We ran r2SCAN on OsTl2O5 (P21/c, no. 14) and found that its formation enthalpy is -0.98 eV atom⁻¹.
When Bi8Ba7GeCl40 (P2, no. 3) is calculated with HSEsol, the calculated energy gap is 3.10 eV.
When GaMo3B3 (Cmcm, no. 63) is calculated with r2SCAN, the elastic shear modulus is 169 GPa and the modulus of elasticity in tension is 420 GPa.
We ran r2SCAN on the L10 PdFe (110) surface and found that its E_surf is 1.95 J m-2.
We ran HSE06 on Sn3Mg5P6Te2 (I-43m, no. 217) and found that its calculated energy gap is 1.81 eV.
When Fe3BO6 (Pnma, no. 62) is calculated with r2SCAN+U, the bulk modulus K is 197 GPa.
We ran r2SCAN on Sn9As6OSe2 (Cm, no. 8) and found that its density is 6.19 g/cm^3, its cohesion energy is 3.23 eV atom⁻¹ and its total density of states (TDOS) at EF is 0.093 per eV per atom.
When the PdMgTeO6 (001) surface (Pnc2, no. 30) is calculated with r2SCAN (remark: may be polar), the E_surf is 1.59 J m-2.
We ran HSE06 on W3Al2N6 (Cmcm, no. 63) and found that its calculated smallest direct band-gap energy Eg,dir is 2.01 eV and its calculated SOC-corrected band gap is 1.34 eV.
We ran the study of a defect (r2SCAN+rVV10, against HSE06's band edges) on a substitutional Zn impurity at the Sc site in Sc3Mg4Sb2N9 (C2/m, no. 12) and found that its E_f(defect) at EF = (EV + EC)/2 for the most favorable chemical potentials is 0.72 eV.
When VPbBO5 (P3121, no. 152) is calculated with HSE06, the calculated smallest direct band-gap energy Eg,dir is 3.83 eV.
We ran a learned potential, harmonic, on a structure that the potential relaxed and DFT didn't on Ag47InS24 (Amm2) and found that its lowest Γ-point optical phonon frequency from a machine-learned potential (negative if imaginary) is -12 1/cm, its highest zone-centre mode wavenumber from an ML force field neglecting LO/TO splitting is 328 1/cm, its MLIP-predicted frequency of the softest cell-doubling mode (negative for an unstable mode) is -17 1/cm, its frequency of the most unstable phonon mode with a machine-learned interatomic potential (negative, or 0 if all modes are stable) is -17 1/cm and its MLIP maximum phonon frequency is 329 1/cm.
When Ta2InBa4TlO12 (P4/m, no. 83) is calculated with r2SCAN, the density is 8.07 g/cm^3, the energy relative to competing phases is 3 meV per atom and the cohesion energy is 5.93 eV atom⁻¹.
When BiOBr (P4/nmm) is measured, the optical gap is 2.72 eV (powder, Kubelka-Munk plot, indirect (exponent 1/2), UV-vis diffuse reflectance). When matlockite-type BiOBr is calculated with LDA, the calculated energy gap is 2.03 eV.
When SnCuCsO3 (Cmcm, no. 63) is calculated with r2SCAN+rVV10, the magnetization M is 0.00 μ_B/atom.
We ran r2SCAN+rVV10 on Rb10K9InN60 (P1, no. 1) and found that its formation enthalpy is -0.21 eV atom⁻¹.